First-principles data

With HSE06@PBE, we obtain for the (11-20) surface of Ca2SbCl (P3m1) (9.2 Å thick film) a calculated direct gap Eg,dir of 1.895 eV.

With DFT (PBEsol), we obtain for the (11-20) surface of Cd3SSeTe (P3m1) (6.5 Å thick film) a calculated direct gap Eg,dir of 1.519 eV.